{"compound": "baddeleyite (zirconium(IV) oxide)", "system": "Nb–N defect pair (Nb_Zr–N_O), net charge 0, at the O lattice position having 4 Zr atoms 2.15 to 2.27 Å away", "method": "r2SCAN", "remark": "such values missed their lab check", "O 1s binding energy shift from the defect-free crystal in the initial-state approximation, for one atom 2.2 Å from the defect centre (lower value of 2 site types at this distance) [eV]": 0.07, "initial-state ΔE_B(O 1s) w.r.t. perfect crystal (one atom at r = 2.2 Å from defect center, higher-valued of 2 site types at this r) [eV]": 0.27, "ΔE_B(O 1s) w.r.t. perfect bulk (initial-state approx., 1 atom, 2.3 Å from defect center) [eV]": 0.06, "ΔE_B(O 1s) w.r.t. perfect bulk (initial-state approx., 1 atom, 2.6 Å from defect center) [eV]": 0.38, "ΔE_B(O 1s) w.r.t. perfect bulk (initial-state approx., 1 atom, 2.7 Å from defect center) [eV]": 0.19, "ΔE_B(O 1s) w.r.t. perfect bulk (initial-state approx., 1 atom, 3.1 Å from defect center) [eV]": 0.02}
{"compound": "α-aluminum(III) oxide", "space_group": "R-3c", "system": "vacancy–Hf defect pair (V_Al–Hf_Al), q = -2", "method": "r2SCAN", "remark": "such values missed their lab check", "initial-state ΔE_B(O 1s) w.r.t. perfect crystal (one atom at r = 2.7 Å from defect center, higher-valued of 2 site types at this r) [eV]": -0.35, "ΔE_B(O 1s) w.r.t. perfect bulk (initial-state approx., 1 atom, 3.0 Å from defect center) [eV]": -0.99, "ΔE_B(O 1s) w.r.t. perfect bulk (initial-state approx., 1 atom, 3.2 Å from defect center) [eV]": -1.41, "ΔE_B(O 1s) w.r.t. perfect bulk (initial-state approx., 1 atom, 3.5 Å from defect center) [eV]": -1.89, "ΔE_B(O 1s) w.r.t. perfect bulk (initial-state approx., 1 atom, 3.9 Å from defect center) [eV]": -0.07, "ΔE_B(O 1s) w.r.t. perfect bulk (initial-state approx., 1 atom, 4.1 Å from defect center) [eV]": -1.88}
{"compound": "zircon-type ZrSiO4", "system": "vacancy–F defect pair (V_Si–F_O), q = -3", "method": "r2SCAN", "remark": "such values missed their lab check", "ΔE_B(O 1s) w.r.t. perfect bulk (initial-state approx., 1 atom, 2.0 Å from defect center) [eV]": -2.18, "initial-state O 1s core-level binding-energy shift relative to the perfect crystal, averaged over 2 atoms 2.3 Å from the defect center [eV]": -2.40, "initial-state O 1s core-level binding-energy shift relative to the perfect crystal, averaged over 2 atoms 3.0 Å from the defect center [eV]": -0.78, "initial-state O 1s core-level binding-energy shift relative to the perfect crystal, averaged over 2 atoms 3.1 Å from the defect center [eV]": -0.67, "ΔE_B(O 1s) w.r.t. perfect bulk (initial-state approx., 1 atom, 3.2 Å from defect center) [eV]": -0.93, "ΔE_B(Si 2p) w.r.t. perfect bulk (initial-state approx., 1 atom, 3.4 Å from defect center) [eV]": -0.70}
{"compound": "hafnium zirconate (HfZrO4)", "space_group": "Pc", "system": "Y–Mg defect pair (Y_Zr–Mg_Hf), -1 charge state, polar o-phase, Hf and Zr ordered on alternate (001) planes", "method": "r2SCAN", "remark": "such values missed their lab check", "ΔE_B(O 1s) w.r.t. perfect bulk (initial-state approx., 1 atom, 3.1 Å from defect center) [eV]": -0.47, "ΔE_B(O 1s) w.r.t. perfect bulk (initial-state approx., 1 atom, 3.3 Å from defect center) [eV]": -0.57, "ΔE_B(O 1s) w.r.t. perfect bulk (initial-state approx., 1 atom, 3.4 Å from defect center) [eV]": -0.35, "ΔE_B(O 1s) w.r.t. perfect bulk (initial-state approx., 1 atom, 3.6 Å from defect center) [eV]": -0.04, "ΔE_B(O 1s) w.r.t. perfect bulk (initial-state approx., 1 atom, 3.7 Å from defect center) [eV]": -0.24, "ΔE_B(O 1s) w.r.t. perfect bulk (initial-state approx., 1 atom, 3.8 Å from defect center) [eV]": -0.41}
{"compound": "sinoite (disilicon dinitride oxide)", "system": "P–Al defect pair (P_Si–Al_Si), q = 0", "method": "r2SCAN", "remark": "such values missed their lab check", "ΔE_B(O 1s) w.r.t. perfect bulk (initial-state approx., 1 atom, 0.5 Å from defect center) [eV]": 0.38, "initial-state N 1s core-level binding-energy shift relative to the perfect crystal, averaged over 2 atoms 2.5 Å from the defect center [eV]": 1.07, "ΔE_B(N 1s) w.r.t. perfect bulk (initial-state approx., 1 atom, 2.6 Å from defect center) [eV]": -0.96, "ΔE_B(N 1s) w.r.t. perfect bulk (initial-state approx., 1 atom, 2.7 Å from defect center) [eV]": -0.99, "ΔE_B(N 1s) w.r.t. perfect bulk (initial-state approx., 1 atom, 2.9 Å from defect center) [eV]": 1.02, "ΔE_B(N 1s) w.r.t. perfect bulk (initial-state approx., 1 atom, 3.0 Å from defect center) [eV]": -0.95}
{"compound": "B1 magnesium monoxide", "system": "Pt-for-Mg substitution, q = +2", "method": "r2SCAN", "remark": "such values missed their lab check", "initial-state O 1s core-level binding-energy shift relative to the perfect crystal, averaged over 6 atoms 2.0 Å from the defect center [eV]": 2.27}
{"compound": "hafnon (hafnium(IV) silicate)", "system": "Si–N defect pair (Si_Hf–N_O), q = -1", "method": "r2SCAN", "remark": "such values missed their lab check", "ΔE_B(O 1s) w.r.t. perfect bulk (initial-state approx., 1 atom, 1.9 Å from defect center) [eV]": 0.53, "initial-state O 1s core-level binding-energy shift relative to the perfect crystal, averaged over 2 atoms 2.1 Å from the defect center [eV]": 0.18, "O 1s BE(defective) − BE(pristine), initial state only, 2-atom mean for the lower-valued of 2 kinds of site at 2.9 Å from the defect centre [eV]": -1.22, "initial-state ΔE_B(O 1s) w.r.t. perfect crystal (one atom at r = 2.9 Å from defect center, higher-valued of 2 site types at this r) [eV]": -0.02, "initial-state O 1s core-level binding-energy shift relative to the perfect crystal, averaged over 2 atoms 3.2 Å from the defect center [eV]": -0.31, "O 1s binding energy shift from the defect-free crystal in the initial-state approximation, for one atom 3.3 Å from the defect centre (lower value of 2 site types at this distance) [eV]": -1.17}
{"compound": "tetragonal strontium titanium trioxide", "system": "vacancy–F defect pair (V_Ti–F_O), defect charge -3, on the O site having 2 Ti neighbours at 1.96 Å and 4 Sr neighbours at 2.67–2.85 Å", "method": "r2SCAN", "remark": "such values missed their lab check", "initial-state O 1s core-level binding-energy shift relative to the perfect crystal, averaged over 4 atoms 2.3 Å from the defect center [eV]": -0.55, "ΔE_B(O 1s) w.r.t. perfect bulk (initial-state approx., 1 atom, 3.1 Å from defect center) [eV]": -0.49, "O 1s binding energy shift from the defect-free crystal in the initial-state approximation, for one atom 3.4 Å from the defect centre (lower value of 2 site types at this distance) [eV]": -0.01, "O 1s BE(defective) − BE(pristine), initial state only, 2-atom mean for the higher-valued of 2 kinds of site at 3.4 Å from the defect centre [eV]": 0.07, "ΔE_B(O 1s) w.r.t. perfect bulk (initial-state approx., 1 atom, 3.5 Å from defect center) [eV]": -0.01}
{"compound": "m-hafnium(IV) oxide", "system": "Co interstitial, q = -1", "method": "r2SCAN", "remark": "such values missed their lab check", "O 1s binding energy shift from the defect-free crystal in the initial-state approximation, for one atom 1.9 Å from the defect centre (lower value of 2 site types at this distance) [eV]": 0.49, "initial-state ΔE_B(O 1s) w.r.t. perfect crystal (one atom at r = 1.9 Å from defect center, higher-valued of 2 site types at this r) [eV]": 0.58, "ΔE_B(O 1s) w.r.t. perfect bulk (initial-state approx., 1 atom, 2.0 Å from defect center) [eV]": 0.33, "ΔE_B(O 1s) w.r.t. perfect bulk (initial-state approx., 1 atom, 2.3 Å from defect center) [eV]": -0.05, "O 1s binding energy shift from the defect-free crystal in the initial-state approximation, for one atom 2.9 Å from the defect centre (lower value of 2 site types at this distance) [eV]": -0.51, "O 1s BE(defective) − BE(pristine), initial state only, 2-atom mean for the higher-valued of 2 kinds of site at 2.9 Å from the defect centre [eV]": -0.18}
{"compound": "bixbyite yttrium sesquioxide", "system": "Zr–Al defect pair (Zr_Y–Al_Y), charge state +1, on the Y site with 6 O neighbors at 2.28 Å and the Y site with 6 O neighbors at 2.25–2.33 Å", "method": "r2SCAN", "remark": "such values missed their lab check", "ΔE_B(O 1s) w.r.t. perfect bulk (initial-state approx., 1 atom, 1.6 Å from defect center) [eV]": 0.17, "ΔE_B(O 1s) w.r.t. perfect bulk (initial-state approx., 1 atom, 1.7 Å from defect center) [eV]": 0.08, "initial-state O 1s core-level binding-energy shift relative to the perfect crystal, averaged over 2 atoms 2.5 Å from the defect center [eV]": 0.50, "ΔE_B(O 1s) w.r.t. perfect bulk (initial-state approx., 1 atom, 2.8 Å from defect center) [eV]": 0.48, "ΔE_B(O 1s) w.r.t. perfect bulk (initial-state approx., 1 atom, 2.9 Å from defect center) [eV]": 0.49, "ΔE_B(O 1s) w.r.t. perfect bulk (initial-state approx., 1 atom, 3.1 Å from defect center) [eV]": 0.42}
{"compound": "β-gallium sesquioxide", "space_group": "C2/m", "system": "Pt-for-Ga substitution, net charge -1, at the Ga lattice position having 6 O atoms 1.94 to 2.07 Å away", "method": "r2SCAN", "remark": "such values missed their lab check", "initial-state ΔBE(O 1s) w.r.t. perfect crystal (one atom at r = 2.0 Å from defect center, 3rd highest value of 3 site types at this r) [eV]": -0.13, "initial-state ΔE_B(O 1s) w.r.t. perfect crystal (one atom at r = 2.0 Å from defect center, 2nd highest value of 3 site types at this r) [eV]": -0.01, "oxygen 1s initial-state core-level shift (CLS) in binding energy with respect to the pristine crystal, for the one atom with the highest value among 3 inequivalent types 2.0 Å from the center of the defect [eV]": 0.14, "ΔE_B(O 1s) w.r.t. perfect bulk (initial-state approx., 1 atom, 2.1 Å from defect center) [eV]": 0.18, "ΔE_B(O 1s) w.r.t. perfect bulk (initial-state approx., 1 atom, 2.6 Å from defect center) [eV]": -1.22, "ΔE_B(O 1s) w.r.t. perfect bulk (initial-state approx., 1 atom, 2.7 Å from defect center) [eV]": -1.46}
{"compound": "A-lanthanum sesquioxide", "system": "O–Zr defect pair (O_i–Zr_La), net charge +1, on the oxygen lattice site with 6 O–La bonds of 2.73 Å", "method": "r2SCAN", "remark": "such values missed their lab check", "ΔE_B(O 1s) w.r.t. perfect bulk (initial-state approx., 1 atom, 3.1 Å from defect center) [eV]": 0.38, "ΔE_B(O 1s) w.r.t. perfect bulk (initial-state approx., 1 atom, 3.5 Å from defect center) [eV]": 0.06, "ΔE_B(O 1s) w.r.t. perfect bulk (initial-state approx., 1 atom, 3.6 Å from defect center) [eV]": -0.04, "ΔE_B(O 1s) w.r.t. perfect bulk (initial-state approx., 1 atom, 3.8 Å from defect center) [eV]": 0.12, "ΔE_B(O 1s) w.r.t. perfect bulk (initial-state approx., 1 atom, 4.5 Å from defect center) [eV]": 0.09}
{"compound": "α-tin(II) oxide", "space_group": "P4/nmm", "system": "H–N defect pair (H_i–N_O), q = 0", "method": "r2SCAN", "remark": "such values missed their lab check", "initial-state O 1s core-level binding-energy shift relative to the perfect crystal, averaged over 2 atoms 2.8 Å from the defect center [eV]": 0.03, "initial-state O 1s core-level binding-energy shift relative to the perfect crystal, averaged over 2 atoms 2.9 Å from the defect center [eV]": -0.19, "initial-state O 1s core-level binding-energy shift relative to the perfect crystal, averaged over 2 atoms 3.7 Å from the defect center [eV]": -0.01, "ΔE_B(O 1s) w.r.t. perfect bulk (initial-state approx., 1 atom, 4.0 Å from defect center) [eV]": 0.01, "ΔE_B(O 1s) w.r.t. perfect bulk (initial-state approx., 1 atom, 4.1 Å from defect center) [eV]": 0.26, "ΔE_B(O 1s) w.r.t. perfect bulk (initial-state approx., 1 atom, 4.4 Å from defect center) [eV]": 0.00}
{"compound": "α-quartz SiO2", "space_group": "P3221", "system": "Sn on Si's site next to interstitial Na, charge +1", "method": "r2SCAN", "remark": "such values missed their lab check", "ΔE_B(O 1s) w.r.t. perfect bulk (initial-state approx., 1 atom, 3.0 Å from defect center) [eV]": 1.17, "ΔE_B(Si 2p) w.r.t. perfect bulk (initial-state approx., 1 atom, 3.3 Å from defect center) [eV]": 1.04, "ΔE_B(Si 2p) w.r.t. perfect bulk (initial-state approx., 1 atom, 3.4 Å from defect center) [eV]": 1.08, "ΔE_B(O 1s) w.r.t. perfect bulk (initial-state approx., 1 atom, 3.4 Å from defect center) [eV]": 1.25, "ΔE_B(O 1s) w.r.t. perfect bulk (initial-state approx., 1 atom, 3.6 Å from defect center) [eV]": 0.94, "ΔE_B(O 1s) w.r.t. perfect bulk (initial-state approx., 1 atom, 4.0 Å from defect center) [eV]": 1.15}
{"compound": "c-diindium trioxide", "system": "O–Zr defect pair (O_i–Zr_In), net charge -1, at the In lattice position having 6 O atoms 2.13 to 2.23 Å away", "method": "r2SCAN", "remark": "such values missed their lab check", "ΔE_B(O 1s) w.r.t. perfect bulk (initial-state approx., 1 atom, 1.0 Å from defect center) [eV]": -1.57, "initial-state ΔBE(O 1s) w.r.t. perfect crystal (one atom at r = 2.1 Å from defect center, 3rd highest value of 3 site types at this r) [eV]": -0.97, "initial-state ΔE_B(O 1s) w.r.t. perfect crystal (one atom at r = 2.1 Å from defect center, 2nd highest value of 3 site types at this r) [eV]": -0.66, "oxygen 1s initial-state core-level shift (CLS) in binding energy with respect to the pristine crystal, for the one atom with the highest value among 3 inequivalent types 2.1 Å from the center of the defect [eV]": -0.52, "ΔE_B(O 1s) w.r.t. perfect bulk (initial-state approx., 1 atom, 2.7 Å from defect center) [eV]": -0.37, "ΔE_B(O 1s) w.r.t. perfect bulk (initial-state approx., 1 atom, 3.0 Å from defect center) [eV]": -0.36}